- α-cristobalite SiO2(101) with a single-silanol density of 4.9 nm⁻², band of the O-H stretch of weakly hydrogen-bonded OH bonded to Si and Sn (one mode per cell) at the reacting site after the step Sn-O-H* + HfCl4 → Sn-O-HfCl3* + HCl (earlier: SnCl4 binds at O-H and loses Cl as HCl, then H2O replaces the grafted group's Cl with OH, releasing HCl (three times)), 1.6 nm² cell: rev-vdW-DF2 (remark: the product may have lower forms) mean internuclear distance r of the bonds taking part in the stretch 0.993 Å